- Mo72Nb12Ti16 amorphous alloy: r²SCAN (remark: a learned potential made the glass; some cells are partly ordered; this method failed its lab check) thermal conductivity at room temperature 7.42 W/mK, electron thermal conductivity at room temperature 6.64 W/mK, vibrational thermal conductivity at room temperature 0.78 W/mK
- a-N13Pd21Zr66: r²SCAN (remark: a learned potential made the glass; this method failed its lab check) thermal conductivity at room temperature 4.33 W/mK, electron thermal conductivity at room temperature 3.83 W/mK, vibrational thermal conductivity at room temperature 0.50 W/mK